Computed values

Calculations on Sc₆N₃SO₂ (C2/m, no. 12) with GAM yield a ΔHf of -1.66 eV atom⁻¹.
With DFT-HSE06, we obtain for Sn3C (R-3m) a ΔHf of 0.61 eV atom⁻¹.
With HSE06+D3(BJ), we obtain for TaVMoS6 (P3m1) (remark: doubtful: it includes the strain energy of another functional's geometry) a ΔHf of -1.08 eV atom⁻¹.
With DFT-PBEsol, we obtain for Hf3TiC2N2 (Cmmm) a ΔHf of -1.45 eV atom⁻¹.
Calculations on MgPt₃In₂ (P-3m1, no. 164) with rMS-RPBEl (remark: doubtful: it includes the strain energy of another functional's geometry) yield a ΔHf of -0.56 eV atom⁻¹.
With rev-vdW-DF2, we obtain for Cd₇Se₆Te (R3m, no. 160) (remark: doubtful: it includes the strain energy of another functional's geometry) a ΔHf of -0.53 eV atom⁻¹.
With WC, we obtain for Ca3SnF2 (Cmcm) a ΔHf of -2.40 eV atom⁻¹.
With DFT-r2SCAN, we obtain for Mg₂PbSiPAs₃ (P1, no. 1) a ΔHf of -0.35 eV atom⁻¹.
With WC, we obtain for Cu₂TiP₂ (P-3m1, no. 164) a ΔHf of -0.52 eV atom⁻¹.
With DFT-HSE06, we obtain for Nb2CSb (R-3m) (remark: doubtful: it includes the strain energy of another functional's geometry) a ΔHf of -0.50 eV atom⁻¹.
Calculations on W₂RuPt (Pmmm, no. 47) with DFT-PBEsol yield a ΔHf of -0.14 eV atom⁻¹.
Calculations on Ag2TaNb5O16 (P1) with DFT-r2SCAN yield a ΔHf of -2.59 eV atom⁻¹.